Calculated properties

monoclinic ZrO$_{2}$, C$_{\mathrm{O}}$ defect, charge +1, spin 1/2, on the O site with 3 Zr at a mean 2.09 Å, about C1 symmetry, nucleus: Zr with 6 O at 2.08 to 2.26 Å and 1 C at 2.29 Å, 2.29 Å from the atom with the most spin
functional: r²SCAN on HSE06 geometries
remark: this charge is never the stable one; the isotropic part is numerically unsure by about 3 MHz; the isotropic part lacks core polarization; in a test radical the isotropic part was over 25% off the all-electron value
isotropic ⁹¹Zr hyperfine coupling a: -1.63 MHz